First-principles data

wurtzite BeO (space group P63mc), W on Be's site | r2SCAN | d_min(W–O), q = 0 1.98 angstrom | off-center displacement of W (charge state 0) 0.41 angstrom | d_min(W–O), q = -1 1.98 angstrom | off-center displacement of W (charge state -1) 0.55 angstrom | d_min(W–O), q = -2 1.85 angstrom | off-center displacement of W (charge state -2) 0.51 angstrom
inverse spinel Zn2SnO4 (space group P4122, no. 91), W-for-Zn substitution (WZn), 4a site, CN = 6 (O), d_avg = 2.13 Å | r2SCAN | d_min(W–O), q = +4 1.84 angstrom | off-center displacement of W (charge state +4) 0.08 angstrom | d_min(W–O), q = +3 1.93 angstrom | off-center displacement of W (charge state +3) 0.01 angstrom | d_min(W–O), q = +2 2.01 angstrom | off-center displacement of W (charge state +2) 0.04 angstrom